Computed values

r²SCAN+rVV10 predicts that the reaction O-Zr(NEt2)3* + H2O → O-Zr(NEt2)2(OH)* + HNEt2 (co-reactant's ligand exchange; following O-H* + Zr(NEt2)4 → O-Zr(NEt2)3* + HNEt2; the grafted Zr is bonded to two O of the surface) on hydroxylated monoclinic ZrO2(-111), with 4.5 bridging OH per nm² (1.33 nm² cell) (remark: other bonds change too) has a ZPE correction to the reaction energy from separated reactants to separated products of 0.12 eV.

r²SCAN+rVV10 predicts that the reaction Si-Si + CH3OH → Si-OCH3 + H-Si of one molecule with one Si-Si bond in hydrogenated amorphous silicon, with 10% H (modelled as H12Si108) (at one 2.38 Å bond picked as typical, with the attacked Si bonded to 4 Si, and the leaving Si to 4 Si at angles of 96°, 110° and 131° to the bond) (remark: a learned potential made the glass; some cells of the glass have a lower form; the search may have missed a lower form) has a ZPE correction to ΔE_rxn (relative to the separated gas molecule and glass) of -0.05 eV.

r²SCAN+rVV10 predicts that the reaction Si-O + HCl → Si-Cl + H-O of one molecule with one Si-O bond in Hf2Si2O5N2 glass (at one 1.6 Å bond picked for a low transition state and for a low product, with the attacked Si bonded to 3 O and 1 N, and the leaving O to 1 Si and 1 Hf at an angle of 137° to the bond) (remark: a learned potential made the glass; other bonds change too; the attacked bond doesn't fully break) has a ZPE correction to ΔE_rxn (relative to the separated gas molecule and glass) of 0.16 eV.

r²SCAN+rVV10 gives the etch step *PdF + *F → PdF2(g) (the Pd is an adatom, and takes F from the terrace) on Pd(111) with a terrace F density of 3.8 per nm² (1.05 nm² slab cell) (remark: r2SCAN+rVV10's magnetism here may be an artefact; the open-shell product is less sure) a ZPVE correction to the reaction energy to the isolated products of 0.00 eV.

r²SCAN+rVV10 gives the reaction N-H* + TaCl5 → N-TaCl4* + HCl (first ligand exchange) on β-Si3N4 (0001) surface with NH2 and NH densities of 6.0 and 6.0 nm⁻², respectively (in-plane supercell area 1.50 nm²) (remark: other bonds change too) a ZPE correction to the reaction energy, separated reactants → separated products of -0.12 eV.

r²SCAN+rVV10 gives the reaction Mg-O + HCl → Mg-Cl + H-O of one molecule with one Mg-O bond in amorphous MgSiO3 (at one 2.35 Å bond picked as typical, with the attacked Mg bonded to 6 O, and the leaving O to 1 Si and 3 Mg at angles of 79°, 113° and 126° to the bond) (remark: a learned potential made the glass; other bonds change too; the molecule splits at another bond first) a ZPE correction to ΔE_rxn (relative to the separated gas molecule and glass) of 0.17 eV.

r²SCAN+rVV10 predicts that the reaction Zn-O + HCl → Zn-Cl + H-O of one molecule with one Zn-O bond in Zn2SiO4 glass (one typical site with d(Zn–O) = 1.95 Å, CN(attacked Zn) = 4 O, CN(leaving O) = 1 Si + 2 Zn, angles at O = 109° and 135° to this bond) (remark: a learned potential made the glass; other bonds change too; the molecule falls apart with no barrier) has a ZPE correction to ΔE_rxn (relative to the separated gas molecule and glass) of 0.16 eV.

r²SCAN+rVV10 predicts that the etch step (*Cl)(*PCl)GaCl2 → the surface without it + GaCl3(g) (GaCl3 leaving; once the site has reacted with 3 Cl2) on bare GaP(110) (1.25 nm² cell) has a ZPVE correction to the reaction energy to the isolated products of -0.04 eV.

r²SCAN+rVV10 predicts that the etch step (*Ge)2GeBr2 + Br2(g) → (*Ge)GeBr3 + *GeBr (Br2 breaking the Ge-Ge back bond; once the site has reacted with 1 HBr) on Ge(111) with one H on each top Ge atom (1.25 nm² slab cell) (remark: a ligand bridges two atoms, which the equation doesn't show; other bonds change too) has a change in zero-point energy from the separated reactants to the product of 0.00 eV.

r²SCAN+rVV10 predicts that the etch step (*Si)2CCl2 + Cl(g) → (*Si)CCl3 + *Si• (Cl• breaking the C-Si back bond, from the C side; once the site has reacted with 1 Cl2; C in place of the reacting Si atom) on Cl-terminated Si(100)-(2×1), one Cl per dimer atom (1.18 nm² slab cell) (remark: includes the strain of a crowded layer; other bonds change too; without the halogen atom's spin-orbit coupling) has a change in zero-point energy from the separated reactants to the product of 0.04 eV.

r²SCAN+rVV10 gives the reaction Cl* + H* → HCl(g) (recombinative desorption) at two bonded surface atoms (Ga-Cl and N-H) on otherwise bare GaN(11-20) (in-plane supercell area 1.14 nm²) (remark: other bonds change too) a zero-point correction to ΔE_rxn, to the separated products of -0.16 eV.

r²SCAN+rVV10 predicts that the reaction O-H* + O-In(NMe2)2* → (O)2In(NMe2)* + HNMe2 (later ligand exchange; following O-H* + In(NMe2)3 → O-In(NMe2)2* + HNMe2; the grafted In is bonded to two O of the surface) on hydroxylated (111) surface of bixbyite-type In2O3, bearing 3.4 bridging OH groups per square nanometre (in-plane supercell area 1.78 nm²) (remark: other bonds change too) has a zero-point correction to ΔE_rxn, to the separated products of -0.01 eV.

r²SCAN+rVV10 gives the etch step *SnF2 + HF(g) → *SnF2-F + H (on 1 O) (HF splitting its H-F bond; once the site has reacted with 2 HF) on SnO2(110) (rutile, P4_2/mnm, clean surface) (A_cell = 1.29 nm²) (remark: sensitive to the slab's thickness) a zero-point vibrational energy (ZPVE) contribution to the reaction energy from isolated reactants to product of 0.13 eV.

r²SCAN+rVV10 predicts that the ligand transfer F* + SOCl2 → Cl* + SOFCl, which hands Cl to a top Mg atom (originally bonded to 5 F) on (110) surface of MgF2 (1.58 nm² slab cell) (remark: the product has a lower form) has a ZPE correction to the reaction energy (separated reactants → separated products) of 0.01 eV.

r²SCAN+rVV10 gives the reaction Cl* + H* → HCl(g) (recombinative desorption) at the two atoms of the upper terrace's last dimer (Ge-Cl and Ge-H) on otherwise clean Si(001)-2×1 with rebonded SB steps (4.73 nm² cell) (remark: a structure isn't fully relaxed; the steps were kept buckled, though a level form with spins is lower in some methods) a zero-point correction to ΔE_rxn, to the separated products of -0.06 eV.

r²SCAN+rVV10 predicts that the reaction Ti-O + HF → Ti-F + H-O of one molecule with one Ti-O bond in SrTiO3 glass (one typical scissile bond of 1.8 Å, first coordination shell of the attacked Ti: 4 O, of the leaving O: 1 Ti, 3 Sr at 109°, 114° and 124° from the bond) (remark: a learned potential made the glass; other bonds change too; the molecule falls apart with no barrier; the attacked bond doesn't fully break) has a ZPE correction to ΔE_rxn (relative to the separated gas molecule and glass) of 0.12 eV.